Calculated properties

TiPdSi2 [Pmc2_1], -1% isotropic strain within the (100) plane by LDA (VWN) → density of states within about 0.2 eV of the Fermi level 0.446 states/eV per atom
HAsTe3 [R-3] by vdW-DF → density of states within about 0.2 eV of the Fermi level 0.604 states/eV per atom
TaTiCrC [P-3m1] by DFT (PBE) → density of states within about 0.2 eV of the Fermi level 0.934 states/eV per atom
SrCuGaP2 [I-4m2], cell parameters taken from BaCuGaP2 by rev-vdW-DF2 (remark: doubtful) → density of states within about 0.2 eV of the Fermi level 0.061 states/eV per atom
LaCuZn [Imm2] by DFT (PBE) → density of states within about 0.2 eV of the Fermi level 0.775 states/eV per atom
platinum diselenide [P-3m1], cell parameters taken from PtS2 by PBE+D3(BJ) → density of states within about 0.2 eV of the Fermi level 0.269 states/eV per atom
AuCuO4 [Amm2], under 2 GPa by vdW-DF-C09 → density of states within about 0.2 eV of the Fermi level 0.581 states/eV per atom
HgAlO2 [R-3m], under 2 GPa by DFT (PBE) → density of states within about 0.2 eV of the Fermi level 0.361 states/eV per atom, mean Fermi velocity 3.669 10⁵ m/s
SnGe3 [R3m], uniaxial [11-20] strain of -1.5%, laterally clamped by PBE+D3 → density of states within about 0.2 eV of the Fermi level 0.057 states/eV per atom
YNi5 [P6/mmm], +2% isotropic strain within the (0001) plane by DFT (PBE) → density of states within about 0.2 eV of the Fermi level 1.016 states/eV per atom, spin polarisation near the Fermi level -27.57 %, largest spin moment on one atom 0.349 μB
RuNiAl2 [Fm-3m] by DFT (PBEsol) → density of states within about 0.2 eV of the Fermi level 0.398 states/eV per atom, mean Fermi velocity 4.503 10⁵ m/s, shear modulus (Hill average) 92.72 GPa, Young's modulus (Hill average) 240.3 GPa, elastic constant C11 276.2 GPa, elastic constant C12 156.1 GPa
TiVS3Se [P3m1] by PBE+D3(BJ) → density of states within about 0.2 eV of the Fermi level 0.372 states/eV per atom, spin polarisation near the Fermi level -42.86 %, largest spin moment on one atom 0.739 μB
InGaBi2 [P-4m2] by DFT (PBE) (remark: doubtful) → density of states within about 0.2 eV of the Fermi level 0.128 states/eV per atom
CuZnPI [Pmm2], under 1 GPa by DFT (r2SCAN) → density of states within about 0.2 eV of the Fermi level 0.345 states/eV per atom, mean Fermi velocity 4.629 10⁵ m/s
BiSmCuO4 [I4mm] by revTPSS → density of states within about 0.2 eV of the Fermi level 0.693 states/eV per atom, spin polarisation near the Fermi level 86.09 %, largest spin moment on one atom 4.890 μB
TaMoN2 [P-3m1] by LAK → density of states within about 0.2 eV of the Fermi level 0.418 states/eV per atom, mean Fermi velocity 5.950 10⁵ m/s